First-principles data

Calculations on the Ga-As pair (Ga_Si–As_Si) in Si with HSE06 hybrid DFT yield a binding energy (positive if they attract) (As_Si(+1) + Ga_Si(-1) → As_Si–Ga_Si(0)) of 0.74 eV.
Calculations on a dilute Ga solute in graphite (C) in P63/mmc with r2SCAN+rVV10 (remark: it replaces C) yield a heat of solution from its element of 6.70 eV, a heat of solution at saturation of 6.70 eV, a change of volume of 9.2 Å³ per solute atom and a strongest binding with a neighbouring vacancy of 8.36 eV.